Calculations on the (10-10) surface of HfZrC2 (R-3m) (5.7 Å film) with DFT (PBE) (remark: doubtful: it includes the strain energy of another functional's geometry) yield a surface energy per unit area of 3.88 J/m^2.
In experiments on bulk WS2 (3R, R3m), the smallest direct gap is 2.06 eV (77 K, A exciton transition energy, exciton binding not added). With GLLB-SC, we obtain for an atomically thin sheet of 3R-WS2 (#160) (layer count 2) a calculated Eg^dir of 2.339 eV.
With DFT (PBE), we obtain for the (100) face of PtCuAl4 (#97) (12.3 Å thick layer) a WF of 4.29 eV.
With DFT (PBEsol), we obtain for the (110) face of L10 AuCu (16.0 Å thick layer) a density of states within about 0.2 eV of the Fermi energy of 0.276 states/eV per atom.
Calculations on a neutral Zn monovacancy (V_{Zn}) in Cu3Zn (#187) (36-atom host supercell) with optB88-vdW yield a density of states within about 0.4 eV of the Fermi energy of 0.288 states/eV per atom.
Calculations on Sc incorporated on the Y sublattice (Sc_{Y}) in AlB2-type YB2 (#191) (on 1 of 8 sublattice sites) with optB86b-vdW yield a density of states within about 0.4 eV of the Fermi energy of 0.332 states/eV per atom.
With r²SCAN+D3(BJ), we obtain for a sheet of 2H-WSSe (P63mc) (4 layers) (remark: doubtful) a WF of 5.84 eV.
Calculations on a neutral Sb vacancy (site 2 of 3) in a sheet of Sb3GaSe4Te2 (20-atom cell) with DFT (LDA) yield a calculated widest band gap in the vicinity of the Fermi level of 0.656 eV and a calculated highest occupied to lowest unoccupied eigenvalue gap of 0.000 eV.